slab model of the orthorhombic Pca21 HfO2 (001) surface (free-standing, 3 cation layers), c-axis polarization, per 26 Å² cell: 1 extra F⁻ on the positive side, 1 F in place of O on the negative side; one-shot HSE06 on r2SCAN+rVV10 orbitals and geometries (remark: this method missed its lab check; the k-mesh can miss a band edge); ionisation energy (from the bulk band edge, polarization's positive face) 7.67 eV; ionisation energy (from the bulk band edge, polarization's negative face) 9.03 eV
slab model of the orthorhombic Pca21 Hf0.5Zr0.5O2 (111) surface (free-standing, 2 cation layers), polar direction c, Hf/Zr/Hf/Zr plane sequence, 1×2 slab cell, O²⁻ addition (positive face) and removal (negative face), 1 of each per 91 Å² cell; HSE06 on r2SCAN+rVV10 geometries (remark: this method missed its lab check; it may have no barrier to the lower form; only metastable; the k-mesh can miss a band edge); ionisation energy (from the bulk band edge, polarization's positive face) 8.10 eV; ionisation energy (from the bulk band edge, polarization's negative face) 7.65 eV
m-ZrO2 (-101) slab in vacuum (P21/c, 8 cation layers), with 3 adsorbed HF per face in a 35 Å² surface unit cell; r2SCAN+rVV10 (remark: not checked against measurements; sensitive to the arrangement of H; the k-mesh can miss a band edge); ionisation energy (mean of both faces) 8.02 eV; electron affinity (mean of both faces) 3.69 eV; calculated band gap (counting any surface states) 4.33 eV